{"compound": "W", "space_group": "Pm-3n", "system": "Cl migration by the interstitial mechanism", "method": "RPBE on rescaled r2SCAN geometries", "remark": "not checked against measurements", "migration barrier for 3D diffusion without ZPE correction [eV]": 0.96, "migration energy E_m for three-dimensional diffusion including r2SCAN ZPE [eV]": 0.94}
{"compound": "Al3Ni2", "space_group": "P-3m1, #164", "system": "He hopping between interstitial positions", "method": "r2SCAN", "remark": "not checked against measurements", "migration barrier for 3D diffusion without ZPE correction [eV]": 3.95, "ZPE-corrected migration barrier for 3D diffusion [eV]": 3.93}
{"compound": "TiSi", "space_group": "Pnma, #62", "system": "Br hopping between interstitial positions, host Si pushed off its site and replaced by Br in the relaxed initial state", "method": "r2SCAN", "remark": "not checked against measurements; the lowest interstitial has a host atom off its site, which may take a high barrier to reach; in the undisturbed crystal it would dissolve less, bind to vacancies more strongly and perhaps move faster; the small cell strains the interstitial, raising its energy; the small cell strains the saddle, raising its energy; reaching this path from the most stable site may cost more", "migration barrier for 3D diffusion without ZPE correction [eV]": 1.78, "ZPE-corrected migration barrier for 3D diffusion [eV]": 1.77}
{"compound": "TaB2", "space_group": "P6/mmm, #191", "system": "Cl hopping between interstitial positions", "method": "r2SCAN", "remark": "not checked against measurements; the real crystal is probably full of vacancies, unlike this ideal one; the small cell strains the interstitial, raising its energy; the small cell strains the saddle, raising its energy", "migration barrier for 3D diffusion without ZPE correction [eV]": 1.03, "ZPE-corrected migration barrier for 3D diffusion [eV]": 1.01}
{"compound": "Ta2N", "space_group": "P-31m", "system": "Br migration by the interstitial mechanism", "method": "r2SCAN", "remark": "not checked against measurements; the lowest interstitial has a host atom off its site, which may take a high barrier to reach; in the undisturbed crystal it would dissolve less, bind to vacancies more strongly and perhaps move faster; the small cell strains the interstitial, raising its energy; the small cell strains the saddle, raising its energy; reaching this path from the most stable site may cost more", "migration barrier for 3D diffusion without ZPE correction [eV]": 2.27, "ZPE-corrected migration barrier for 3D diffusion [eV]": 2.27}